Simulation summary

Calculations on LaRh5P2 (Immm) with DFT-r2SCAN yield a ΔEf of -0.93 eV atom⁻¹. With r2SCAN+U, we obtain for CaCrSiO5 (C2/c) a ΔEf of -2.88 eV atom⁻¹.